DFT results

According to r2SCAN + harmonic transition-state theory, a regular carbon-carbon bond close to the polar-face 4H-SiC/SiO2 interface in model 4 (1.1 Å into the 4H-SiC from interface 1, the Si face, (0001), of 4H-SiC against SiO2, total charge +1, reaction: among the atoms of C-H-C, a step that breaks C-H and forms C-C and O-H) (remark: one path at one site in one model; a more direct path may be much lower; only H's modes are counted; no tunnelling; not checked against measurements) has a KIE (kH/kD) of the forward reaction at 125 °C of 2.8.
According to r2SCAN+rVV10 + harmonic transition-state theory, an O vacancy near the interface of amorphous SiO2 on single-layer MoS2 (8.0 Å into the amorphous SiO2 from interface 1, total charge 0, reaction: Si-Si + H2O → Si-OH + H-Si) (remark: one path at one site in one model; may include a change elsewhere in the stack; only H's modes are counted, with one too many at the saddle; no tunnelling; not checked against measurements) has a KIE (kH/kD) of the forward reaction at 125 °C of 1.6, a KIE (kH/kD) of the forward reaction at 400 °C of 1.3, a factor by which the reverse reaction is faster with hydrogen than with deuterium at 125 °C of 0.9 and a factor by which the reverse reaction is faster with hydrogen than with deuterium at 400 °C of 0.9.
According to r2SCAN + harmonic transition-state theory, a Ge-centred dangling bond with Si₂Ge back-bonds near the SiO2/Si0.5Ge0.5(001) interface with Si0.5Ge0.5 at its own relaxed lattice constant (0.9 Å into the Si0.5Ge0.5 from interface 1, total charge 0, reaction: Ge-H → bare Ge + H in a nearby bond) (remark: one path at one site in one model; only H's modes are counted, with one too many at the saddle; no tunnelling; the same calculation in HSE06 missed its lab check) has a KIE (kH/kD) of the forward reaction at 125 °C of 1.2 and a KIE (kH/kD) of the forward reaction at 400 °C of 1.1.
According to r2SCAN + harmonic transition-state theory, near-interface Si dangling bond (back bonds: 2 Si, 1 O) in HfSiO4 on Si(001) (0.7 Å into the Si from interface 1, the upper (001) face of Si against HfSiO4, total charge +1, reaction: Si-H + H on an anion → bare Si + H2) (remark: one path at one site in one model; the reactants have a lower arrangement; only H's modes are counted, with one too many at the saddle; no tunnelling; the same calculation in HSE06 missed its lab check) has a KIE (kH/kD) of the forward reaction at 125 °C of 1.8 and a KIE (kH/kD) of the forward reaction at 400 °C of 1.3.
At the r2SCAN + harmonic transition-state theory level, an oxygen vacancy close to the Ge(001)–GeO2 interface in structural model 2 (1.5 Å into the Ge from interface 1, total charge 0, reaction: Ge-Ge + H2 → Ge-H + H-Ge) (remark: one path at one site in one model; only H's modes are counted; no tunnelling; not checked against measurements) shows a KIE (kH/kD) of the forward reaction at 125 °C of 2.5 and a KIE (kH/kD) of the forward reaction at 400 °C of 2.2.
According to r2SCAN + harmonic transition-state theory, a Si dangling bond (backed by three Si) near the interface of Al2O3 on Si(001) (0.9 Å into the Si from interface 1, the upper (001) face of Si against Al2O3, total charge 0, reaction: Si-H → bare Si + H on a nearby anion) (remark: one path at one site in one model; only H's modes are counted; no tunnelling; the same calculation in HSE06 missed its lab check) has a KIE (kH/kD) of the forward reaction at 125 °C of 2.3, a KIE (kH/kD) of the forward reaction at 400 °C of 1.8, a factor by which the reverse reaction is faster with hydrogen than with deuterium at 125 °C of 4.9 and a factor by which the reverse reaction is faster with hydrogen than with deuterium at 400 °C of 2.7.
At the r2SCAN + harmonic transition-state theory level, a regular Si-Ge bond near the interface of SiO2 on Ge(001) (0.2 Å into the amorphous SiO2 from interface 2, total charge 0, reaction: Si-Ge + H2O → Si-OH + H-Ge) (remark: one path at one site in one model; only H's modes are counted, with one too many at the saddle; no tunnelling; not checked against measurements) shows a KIE (kH/kD) of the forward reaction at 125 °C of 2.3, a KIE (kH/kD) of the forward reaction at 400 °C of 1.6, a factor by which the reverse reaction is faster with hydrogen than with deuterium at 125 °C of 1.0 and a factor by which the reverse reaction is faster with hydrogen than with deuterium at 400 °C of 1.0.
According to r2SCAN + harmonic transition-state theory, a regular Zn-O bond near the interface of amorphous Al2O3 on ZnO(11-20) (0.1 Å into the ZnO from interface 1, total charge 0, reaction: Zn-O + H2 → Zn-H + H-O) (remark: one path at one site in one model; the reactants have a lower arrangement; only H's modes are counted, with one too many at the saddle; no tunnelling; not checked against measurements) has a KIE (kH/kD) of the forward reaction at 125 °C of 0.9 and a KIE (kH/kD) of the forward reaction at 400 °C of 1.0.